DFT results

Q: What does LAK on r2SCAN geometries give for heavily zinc-doped 3C-SiC (F-43m) with 1.56% carbon-site substitution (7.6×10²⁰ cm⁻³) (periodic dopants in the neutral charge state, lattice vectors of the r2SCAN-relaxed undoped host, spin-orbit effects omitted) (remark: not checked against measurements)?
A: The computed mean energy of the lowest minority-spin Zn p level in the gap (above the valence band edge) is 2.02 eV, the computed bottom of the lowest minority-spin Zn p level in the gap (above the valence band edge) is 1.77 eV, the computed top of the lowest minority-spin Zn p level in the gap (above the valence band edge) is 2.31 eV, the filling of the lowest minority-spin Zn p level in the gap is 51 % and the share on Zn of the lowest minority-spin Zn p level in the gap is 28 %.